formula; system; functional; remark; activation energy for the domain wall to step through the defect (easier direction) [eV]; harder-direction activation barrier for a domain-wall step across the defect [eV]; highest overall energy barrier for domain-wall motion past the defect in the easier direction [eV]; overall migration barrier of the domain wall past the defect in the harder direction [eV]
O vacancy at the 180° domain boundary on the (010) plane in polar Pca2₁ HfO2; with the tetragonal pattern kept and the polar layers in register, charge +1, defect at (0.25, 0.25, 0.25) of the non-polar parent's cell, 4-fold O site, one defect per 53 Å² of wall, wall moving with oxygen staying in its cation tetrahedron; r2SCAN on r2SCAN+rVV10 geometries; "not checked against measurements; uncorrected for its images' field, which can attract the wall"; 0.053; 0.419; 0.750; 0.752